Calculated properties

| Crystal | Space group | Method | Result |
|---|---|---|---|
| VTe3 | Cmcm | r²SCAN+rVV10 | V 3d orbital occupancy per atom 4.0; mean energy of the filled vanadium 3d states measured from the Fermi level -1.74 eV; Te 5s orbital occupancy per atom 1.9; mean energy of the filled tellurium 5s states measured from the Fermi level -11.36 eV; Te 5p orbital occupancy per atom 4.2; mean energy of the filled tellurium 5p states measured from the Fermi level -3.11 eV |
| Na2H2P2O7 | Fddd | r²SCAN | H 1s orbital occupancy per atom 0.4; normalized first moment of the occupied H 1s projected density of states about the VBM -7.38 eV; P 3p orbital occupancy per atom 1.1; normalized first moment of the occupied P 3p projected density of states about the VBM -5.06 eV; O 2p orbital occupancy per atom 5.1; normalized first moment of the occupied O 2p projected density of states about the VBM -2.60 eV |
| Hg2SnF6 | P-1 | r²SCAN+rVV10 | F 2p orbital occupancy per atom 5.7; normalized first moment of the occupied F 2p projected density of states about the VBM -3.52 eV |
| Zn4P6N12Se | I-43m | r²SCAN | Se 4p orbital occupancy per atom 5.2; normalized first moment of the occupied Se 4p projected density of states about the VBM -1.48 eV |
| CoPt6Ga | P4/mmm | r²SCAN | Ga 4p orbital occupancy per atom 2.2; mean energy of the filled gallium 4p states measured from the Fermi level -5.03 eV |
| Sc7Pt3 | P63mc | r²SCAN | Sc 3d orbital occupancy per atom 1.8; mean energy of the filled scandium 3d states measured from the Fermi level -1.78 eV; Pt 5d orbital occupancy per atom 9.0; mean energy of the filled platinum 5d states measured from the Fermi level -4.00 eV |
| Cs2RbWF6 | Fm-3m | r²SCAN+U | F 2p orbital occupancy per atom 5.7; normalized first moment of the occupied F 2p projected density of states about the VBM -4.86 eV |
| Cs2PdI3Br | Amm2 | r²SCAN+rVV10 | Br 4p orbital occupancy per atom 5.6; normalized first moment of the occupied Br 4p projected density of states about the VBM -2.03 eV |